First-principles data

sapphire (Al2O3), substitutional Co on the Al site, q = +1, S = 1/2, approximately C3 symmetry | r2SCAN on HSE06 geometries | net spin on all the Al atoms 0.01 electrons | net spin on all the Co atoms 0.89 electrons | net spin on all the O atoms 0.10 electrons
HfO2 in #29, Al–Al complex (Al_Hf–Al_Hf), q = -1, S = 1/2, approximately C1 symmetry | HSE06 hybrid DFT (remark: this charge is never the stable one; the electron may be partly the host's own) | net spin on all the Al atoms -0.01 electrons | net spin on all the Hf atoms -0.01 electrons | net spin on all the O atoms 1.02 electrons
w-AlN, Ca–Ca complex (Ca_Al–Ca_Al), charge state 0, total spin 1, approximate point group C1 | r2SCAN on HSE06 geometries | net spin on all the Al atoms -0.01 electrons | net spin on all the Ca atoms 0.10 electrons | net spin on all the N atoms 1.91 electrons
bixbyite In2O3, Al–Mo complex (Al_In–Mo_In), charge +1, spin 1, on the In site with 6 O at a mean 2.18 Å and the In site with 6 O at a mean 2.19 Å, about C1 symmetry | PBEsol on HSE06 geometries (remark: not a gapped ground state in this method) | net spin on all the Al atoms 0.01 electrons | net spin on all the In atoms 0.17 electrons | net spin on all the Mo atoms 1.33 electrons | net spin on all the O atoms 0.49 electrons
low quartz (SiO2), Al–S complex (Al_Si–S_O), q = 0, S = 1/2, approximately C1 symmetry | PBEsol on HSE06 geometries | net spin on all the Al atoms -0.01 electrons | net spin on all the O atoms 0.25 electrons | net spin on all the S atoms 0.74 electrons | net spin on all the Si atoms 0.01 electrons
β-Ga2O3 in C2/m, Al on Ga's site next to Zn on Ga's site, charge 0, spin 1/2, on the Ga site with 4 O at a mean 1.84 Å and the Ga site with 6 O at a mean 2.00 Å, about C1 symmetry | r2SCAN on HSE06 geometries | net spin on all the Al atoms -0.01 electrons | net spin on all the Ga atoms -0.02 electrons | net spin on all the O atoms 1.01 electrons | net spin on all the Zn atoms 0.01 electrons
4H-SiC, Al–Mg complex (Al_Si–Mg_Si), 4H structure, defect charge -1, electron spin 1, one hexagonal and one quasicubic Si lattice site, nearly Cs-symmetric | HSE06 hybrid DFT | net spin on all the Al atoms 0.01 electrons | net spin on all the C atoms 1.83 electrons | net spin on all the Mg atoms 0.11 electrons | net spin on all the Si atoms 0.05 electrons
α-quartz GeO2, substitutional Al on the Ge site, charge state +1, total spin 1, approximate point group C2 | HSE06 hybrid DFT | net spin on all the Al atoms -0.02 electrons | net spin on all the Ge atoms -0.03 electrons | net spin on all the O atoms 2.04 electrons
HfSiO4 in I41/amd, Al on Si's site next to N on O's site, charge +1, spin 1/2, about C1 symmetry | HSE06 hybrid DFT (remark: this charge is never the stable one) | net spin on all the Al atoms 0.00 electrons | net spin on all the Hf atoms 0.00 electrons | net spin on all the N atoms 0.83 electrons | net spin on all the O atoms 0.16 electrons | net spin on all the Si atoms 0.01 electrons
rutile SnO2, Al–Sb complex (Al_Sn–Sb_Sn), q = +1, S = 1/2, approximately C1 symmetry | HSE06 hybrid DFT | net spin on all the Al atoms -0.01 electrons | net spin on all the O atoms 1.02 electrons | net spin on all the Sb atoms 0.00 electrons | net spin on all the Sn atoms -0.02 electrons
HfZrO4 in #7, Al–F complex (Al_Hf–F_O), ferroelectric orthorhombic phase with alternating (001) planes of Hf and Zr, q = +1, S = 1/2, at the O site neighboring 2 Hf and 1 Zr at 2.11 Å on average, near-C1 symmetry | DD-PBE0 on HSE06 geometries (remark: a lower, rearranged state exists) | net spin on all the Al atoms -0.01 electrons | net spin on all the F atoms 0.00 electrons | net spin on all the Hf atoms -0.01 electrons | net spin on all the O atoms 1.02 electrons | net spin on all the Zr atoms -0.01 electrons